Compound; Space group; Case; Theory; Remark; Density of states within about 0.2 eV of the Fermi level [states/eV per atom]
LaAg8Te6; R-3; (11-20) surface, 7.6 Å film; DFT-PBEsol; -; 0.345
CaPd4In2; P42/mnm; (100) surface, 3.9 Å film; DFT-r2SCAN; doubtful; 0.415
(001) orthorhombic PdNi₂P surface; Cmcm, No. 63; 6.5 Å slab; r2SCAN+rVV10; -; 0.526
(110) tetragonal Nb₂MoNi surface; P4/mmm, No. 123; 6.8 Å slab; vdW-DF-C09; -; 1.014
hexagonal Ti₄GaAlN₂; P6̄m2, No. 187; -; TASK; -; 0.400
HfNbPd; P4/nmm; (100) surface, 5.1 Å film; DFT-r2SCAN; -; 1.007
AgAuS2; C2/m; (010) surface, 3.6 Å film; MVS; -; 0.701
YZn₃; -; (001) surface slab, thickness ≈ 10 Å, Li substituted for the outermost Zn; DFT-r2SCAN; -; 0.531
(0001) rhombohedral Rh₃Ga₂Al₂ surface; R3̄m, No. 166; 6.7 Å slab; WC; -; 0.513
ScGeO; -; (100) surface slab, ~7 Å thick, indexed on the ordered crystal's axes; HISS; -; 0.360
rhombohedral LiRuO₃; R3c, No. 161; -; MS-PBEl; -; 0.554
LaPd2Ga; P63/mmc; (11-20) surface, 11.0 Å film; DFT-PBEsol; -; 0.530